Calculated properties

r2SCAN+rVV10 gives C16H12ClNO3 (space group P-1) a minimum hydrogen–oxygen bond distance d_min of 0.98 Å, a minimum hydrogen–nitrogen bond distance d_min of 1.03 Å, a minimum carbon–hydrogen bond distance d_min of 1.08 Å, a minimum carbon–oxygen bond distance d_min of 1.22 Å, a dNN(C–C) of 1.38 Å and a minimum carbon–chlorine bond distance d_min of 1.73 Å.